Simulation summary

compound & symmetry & case & theory & result \\
\hline
AlCs2ScTe4 & C2 & under biaxial strain of +2% in the (001) plane & r²SCAN & longest Te–neighbour distance in the first coordination sphere 2.776 angstrom; lattice strain perpendicular to the (001) planes -0.651 % \\
Ca5Se4Te & Immm & under an applied pressure of 0.5 GPa & r²SCAN & longest Te–neighbour distance in the first coordination sphere 3.117 angstrom; volume strain εV -0.997 % \\
BiSSbTe2 & Cm & [010] axis strained uniaxially by -2% & r²SCAN+D3(BJ) & longest Te–neighbour distance in the first coordination sphere 3.172 angstrom; average transverse strain 0.663 % \\
BeCdSeTe & Pmm2 & [001] axis strained uniaxially by +0.5% & r²SCAN & longest Te–neighbour distance in the first coordination sphere 2.468 angstrom; average transverse strain -0.189 % \\
Cu2HgSSnTe3 & Cm & under an applied pressure of 4.5 GPa & r²SCAN & longest Te–neighbour distance in the first coordination sphere 2.770 angstrom; volume strain εV -6.930 % \\
dipotassium ditelluride (KTe) & Pbam & - & r²SCAN & longest Te–neighbour distance in the first coordination sphere 2.851 angstrom \\
Cd2PbSeTe2 & Cm & [010] axis strained uniaxially by +0.75% & r²SCAN & longest Te–neighbour distance in the first coordination sphere 3.104 angstrom; average transverse strain -0.259 % \\
Ag3NbS2SeTe & Cm & under biaxial strain of -1% in the (001) plane & r²SCAN & longest Te–neighbour distance in the first coordination sphere 2.743 angstrom; lattice strain perpendicular to the (001) planes 0.460 % \\